{"compound": "RhNb", "space_group": "No. 10", "system": "3 GPa", "method": "r2SCAN meta-GGA", "maximum first-shell bond length around rhodium [Å]": 2.898, "volume change [%]": -1.272}
{"compound": "CuRhTi", "space_group": "No. 15", "system": "+4.5% biaxial strain parallel to (010)", "method": "r2SCAN meta-GGA", "maximum first-shell bond length around rhodium [Å]": 3.079, "out-of-plane strain ε⊥ for the (010) orientation [%]": -3.105}